DFT results

crystal  symmetry  case  theory  remark  result
BaGa2SiS6  P1  at 300 K  DFT (r2SCAN)  -  phonon frequency below which 50% of the heat is carried 34 cm⁻¹; phonon frequency below which 90% of the heat is carried 149 cm⁻¹
SrZnBi2  I4/mmm  holes  r2SCAN+SOC  The undoped crystal's own electrons and holes change the coefficient by 10 μV/K or more up to 10²⁰ per cm³ at 300 K, up to 10²¹ at 600 K and up to 10²¹ at 900 K, and the second set's often at heavier doping and lower temperature too. Those values, of which some even have their sign reversed, hang on the overlap, and on giving electrons and holes the same relaxation time. r2SCAN can close a real gap. HSE06 gives these bands no gap  maximum S²σ/τ at 300 K 16 ×10¹⁰ W/(m K² s); maximum S²σ/τ at 600 K 16 ×10¹⁰ W/(m K² s); maximum S²σ/τ at 900 K 2.8 ×10¹⁰ W/(m K² s)
Ba3SrSi2  Pmc21  conduction-band electrons  HSE06+SOC  -  maximum power factor per unit relaxation time (PF/τ) for Seebeck magnitudes ≥ 100 μV/K at 300 K 3.0 ×10¹⁰ W/(m K² s); maximum power factor per unit relaxation time (PF/τ) for Seebeck magnitudes ≥ 100 μV/K at 600 K 11 ×10¹⁰ W/(m K² s)
BaCu2SnS4  P3121  conduction-band electrons  r2SCAN+SOC  The undoped crystal's own electrons and holes change the coefficient by 10 μV/K or more up to 10¹⁸ per cm³ at 900 K, and the second set's often at heavier doping and lower temperature too. Those values hang on the gap, and on giving electrons and holes the same relaxation time. r2SCAN usually makes a gap too narrow. HSE06 gives these bands a gap of 1.60 eV  absolute Seebeck coefficient S(T = 600 K) at doping level N = 1e+18 cm⁻³ -364 uV/K; absolute Seebeck coefficient S(T = 600 K) at doping level N = 1e+19 cm⁻³ -181 uV/K; absolute Seebeck coefficient S(T = 600 K) at doping level N = 1e+20 cm⁻³ -59 uV/K